DFT results

Within r2SCAN, the (001) V$_{2}$W$_{5}$ surface (space group C2/m, no. 12) (20.6 Å thin film) is found to have a surface energy of 4.0 J/m².
Within r2SCAN+SOC, the (11-20) surface of SrTiF6 (space group R-3m) (10.7 Å film) (remark: doubtful: it includes the strain energy of another functional's geometry) is found to have a surface energy of 0.2 J/m².
the (110) Zn$_{2}$CdS$_{3}$ surface (space group Cmc2$_{1}$, no. 36) (5.8 Å thin film) was studied in r2SCAN, where its surface energy equals 0.5 J/m².
the (010) MgPd$_{6}$Ag$_{5}$ surface (space group Cmmm, no. 65) (6.0 Å thin film) was studied in HSE06 (remark: doubtful: it includes the strain energy of another functional's geometry), where its surface energy equals 1.1 J/m².
The (11-20) surface of HfZr3Sb2P2 (space group P3m1) (9.5 Å film) was studied in r2SCAN, where its surface energy equals 1.6 J/m².
Within CHGNet 0.3.0 (machine-learned potential), the (11$\bar{2}$0) La$_{2}$NiZnO$_{6}$ surface (space group R$\bar{3}$, no. 148) (5.5 Å thin film) is found to have a surface energy of 0.6 J/m².
Within PBEsol, the (11$\bar{2}$0) YNi$_{4}$Ga$_{2}$Al surface (space group R$\bar{3}$m, no. 166) (4.0 Å thin film) is found to have a surface energy of 1.7 J/m².
The (100) surface of Zr2Ta2WC5 (space group C2/m) (13.8 Å film) was studied in HSE06 (remark: doubtful: it includes the strain energy of another functional's geometry), where its surface energy equals 3.4 J/m².
the (110) CsCl-type TmCd surface (space group Pm$\bar{3}$m, no. 221) (5.2 Å thin film) was studied in LDA (remark: doubtful: it includes the strain energy of another functional's geometry), where its surface energy equals 0.9 J/m².
Within PBEsol, the (101) La$_{5}$Ag$_{4}$Cu surface (space group P4/mmm, no. 123) (3.6 Å thin film) is found to have a surface energy of 1.1 J/m².
The (110) surface of Pb5SSe4 (space group I4/m) (13.6 Å film) was studied in PET-OMat-S (machine-learned potential), where its surface energy equals 0.2 J/m².
the (001) wolframite-type MgMoO$_{4}$ surface (space group P2/c, no. 13) (4.9 Å thin film) was studied in LDA (remark: doubtful: it includes the strain energy of another functional's geometry), where its surface energy equals 1.1 J/m².
Within PBEsol, the (10$\bar{1}$0) GdNiAl surface (space group P$\bar{6}$2m, no. 189) (5.9 Å thin film) is found to have a surface energy of 1.5 J/m².
the (110) Cs$_{2}$TaF$_{2}$Br$_{4}$ surface (space group C2/m, no. 12) (12.2 Å thin film) was studied in SevenNet-0 (machine-learned potential), where its surface energy equals 0.0 J/m².
the (110) MgHf$_{4}$Zn surface (space group P4/mmm, no. 123) (8.9 Å thin film) was studied in vdW-DF-cx (remark: doubtful: it includes the strain energy of another functional's geometry), where its surface energy equals 2.1 J/m².
Within PBEsol, the (110) Pt$_{4}$Cu surface (space group I4/m, no. 87) (12.9 Å thin film) is found to have a surface energy of 2.5 J/m².
Within PET-MAD-S 1.6 (machine-learned potential), the (100) Fr$_{2}$RbNbTe$_{4}$ surface (space group I$\bar{4}$2m, no. 121) (9.2 Å thin film) (remark: doubtful: the cells may differ in a second way, such as a distortion that only some of them made, so their differences needn't come from the stated change) is found to have a surface energy of 0.1 J/m².
the (110) Fe$_{3}$Co$_{2}$ surface (space group P4/mmm, no. 123) (4.0 Å thin film) was studied in r2SCAN, where its surface energy equals 2.7 J/m².
The (001) surface of NaPoSe2 (space group I41/amd) (11.9 Å film) was studied in PBEsol, where its surface energy equals 0.3 J/m².
the (11$\bar{2}$0) In$_{2}$Al$_{2}$P$_{3}$As surface (space group P3m1, no. 156) (10.1 Å thin film) was studied in CHGNet 0.3.0 (machine-learned potential), where its surface energy equals 0.3 J/m².
the (100) SrRu$_{2}$Ge$_{2}$ surface (space group I4/mmm, no. 139) (8.6 Å thin film) was studied in PBEsol, where its surface energy equals 1.8 J/m².
The (001) surface of RbLiBr2 (space group Immm) (7.7 Å film) was studied in optB88-vdW (remark: doubtful: it includes the strain energy of another functional's geometry), where its surface energy equals 0.3 J/m².
The (11-20) surface of NbPtCu (space group P-6m2) (10.8 Å film) was studied in MACE-MPA-0 (machine-learned potential), where its surface energy equals 1.9 J/m².
the (010) Cd$_{2}$Hg$_{3}$S$_{3}$Se$_{2}$ surface (space group Imm2, no. 44) (6.3 Å thin film) was studied in PET-MAD-S 1.6 (machine-learned potential), where its surface energy equals 0.3 J/m².